compound & space group & system & theory & remark & substitution energy [eV] \\
\hline
AgCu5Sn2 & Pmm2 & In substituting for Ag, 1 in 4 & vdW-DF-C09 & doubtful: it includes the strain energy of another functional's geometry & 0.5 \\
monoclinic Hg$_2$ZnTe$_3$ & No. 8 & aluminum-for-zinc substitution (AlZn), 1 of 5 replaced & DFT (PBE) & - & 0.2 \\
trigonal In$_3$ScAl$_2$N$_6$ & No. 157 & magnesium-for-indium substitution (MgIn), 1 of 9 replaced & MACE-MPA-0 (machine-learned potential) & - & -1.5 \\
trigonal TiSi$_2$C$_3$ & No. 156 & zirconium-for-titanium substitution (ZrTi) (site 1 of 2), 1 of 8 replaced & DFT (PBE) & doubtful: it includes the strain energy of another functional's geometry & 0.6 \\